Computed values

According to ωB97X-D3(BJ), gaseous ScCl3(thf)⁻ (doublet, anion of: trichloro(tetrahydrofuran)scandium) has a max. bond angle Cl-Sc-O of 134 degrees.